With ωB97X-D3(BJ), we obtain for the gas-phase abstraction W((CH3)3CN)2(N(CH3)2)2 + H → W((CH3)3CN)2(CH3NCH2)(N(CH3)2) + H2 a first product's Hirshfeld charge on tungsten of 0.65 e, a distance between the two newly bonded H atoms in the second product of 0.76 angstrom and a Mayer bond order of the newly formed hydrogen–hydrogen bond in the second product of 1.00.